DFT results

crystal & case & method & remark & ¹⁷O C_Q [MHz] \\
\hline
underdense amorphous InGaZnO4 of density 4.75 g/cm³ & O atom (bonded to 1 In and 2 Zn at 1.91 to 2.08 Å), pristine structure from quench run 8 & LAK on r2SCAN geometries & such values missed their lab check; a learned potential made the glass & 5.58 \\